Computed values

| compound | system | functional | remark | added area-specific resistance vs. the undoped boundary [fΩ m²] | resistance-area product [fΩ m²] | R̄ [%] | Landauer conductance per unit area [×10¹⁵ S/m²] |
|---|---|---|---|---|---|---|---|
| W at the Σ11(113)[1$\bar{1}$0] STGB in bcc Mo | substitutional at Mo site, 1.01 solute atoms/nm² | r²SCAN + Landauer transport | this method missed its lab check on pure metals' clean boundaries; the solute hardly binds there; the solute's site lies off the boundary plane; may not be converged | 0.009 | 0.867 | 51.4 | 0.5928 |
| P guest atoms at the symmetric (11$\bar{2}$3)[1$\bar{1}$00] tilt boundary of hcp Ru | substitutional at Ru site, 3.63 solute atoms/nm² | LAK + Landauer transport | the same calculation in r2SCAN missed its lab check on pure metals' clean boundaries; the solute changed the boundary's structure; may not be converged | 0.209 | 0.866 | 60.2 | 0.6953 |
| C-doped Σ3 (112)[1$\bar{1}$0] symmetric tilt grain boundary of fcc Cu | solute in interstitial positions, 1.6 per nm² of boundary area | PBEsol + Landauer transport | the same calculation in r2SCAN missed its lab check on pure metals' clean boundaries; may not be converged | 0.181 | 0.285 | 24.3 | 0.8536 |